According to r2SCAN, antipolar orthorhombic (Pbca) HfO2 with Sc on 3.12% of the cation sites and Ta on 3.12% of the cation sites (stress-free, one quasi-random Hf30ScTaO64 cell) (remark: not checked against measurements) has a smallest of the three pseudocubic lattice parameters of 5.000 Å, an intermediate pseudocubic lattice parameter of 5.058 Å and a largest pseudocubic lattice parameter of 5.224 Å. At the rev-vdW-DF2 level, solid-state Sc(C5H5)3 (molecular crystal, space group P212121, 4 formula units per primitive cell, hypothetical packing copied from the Yb analogue) (remark: this method missed its lab check on differences between like compounds; probably too high, as the crystal has no thermal expansion or disorder) shows a ΔS_subl (T = 298 K, P = 1 bar) of 201 J/(mol K). According to harmonic transition-state theory on r2SCAN+rVV10//rev-vdW-DF2, the CH2CHCH2* + O* → CH2CHCH* + OH* step on the (0001) surface of Ru (remark: the same calculation in rev-vdW-DF2 missed its lab check on barriers) has a log10(k_f/s⁻¹) at 200 °C, per site at unit coverages of -2.0, a log10(k_f/s⁻¹) at 300 °C, per site at unit coverages of 0.7, a log10(k_f/s⁻¹) at 400 °C, per site at unit coverages of 2.5 and a common logarithm of the rate constant of the back reaction in s⁻¹ per site, at 300 °C and unit coverages of 3.9. At the r2SCAN level, an O atom (bonded to 1 In, 1 Ga and 2 Zn; to 1 Ga and 2 Zn without the defect; 2.89 Å from the defect) at interstitial H (charge -1; as H on metal; nearest metals Zn at 1.7 Å, Ga at 1.8 Å, Zn at 2.7 Å, Ga at 2.9 Å and Zn at 3.0 Å) in amorphous InGaZnO4 (remark: such values missed their lab check; a learned potential made the glass; usually not the lowest form at this charge) shows a C_Q(¹⁷O) of 2.06 MHz and an EFG asymmetry parameter η of 0.49.